At the TASK level, AgCu (Cmmm) shows an electronic DOS in a window of about ±0.2 eV centered on the Fermi energy of 0.257 states/eV per atom.
According to HSE06, neutral Va(Zn) in LaIrZn (Pnma) (24-atom cell, from the pure elements) (remark: doubtful: it includes the strain energy of another functional's geometry) has a formation energy of 1.6 eV.
According to r²SCAN+D3(BJ), Zr3S5Te (P31m) has a hole effective mass mh* harmonically averaged over directions of 0.714 m0.
At the r²SCAN+SOC level, CaAu2GaAl (I-4m2) (remark: doubtful: it includes the strain energy of another functional's geometry) shows a formation enthalpy of -0.7 eV atom⁻¹.